Simulation summary

formula  system  functional  remark  initial-state O 1s binding energy relative to the average for oxygen in the defect-free film [eV]  initial-state O 1s core-level binding energy shift relative to the same atom in the defect-free structure [eV]
amorphous InGaZnO<sub>4</sub> cooled from the melt at 270 K/ps  O atom (bonded to 2 In, 1 Ga and 1 Zn; 3.14 Å from the defect) at interstitial H (charge -1; as a hydroxyl; nearest metals Ga at 2.5 Å, Ga at 2.6 Å, Zn at 2.6 Å, Ga at 2.8 Å and Zn at 2.9 Å)  r2SCAN  not checked against measurements; a learned potential made the glass; it may ionize in a larger cell; metals trap two of the electrons, and in HSE06 such forms are almost never as stable as charge +1; without the cell's charged background, about 0.2 eV higher per unit of positive charge; with the core hole its sign may differ  0.39  0.17